Pb4Hf3O10 (I4/mmm) by HSE06 -> computed band gap 3.16 eV
In3GaTe3Se (Cm), under uniaxial strain of +1.5% in the [010] direction by PBEsol -> volume 27.0 Å³/atom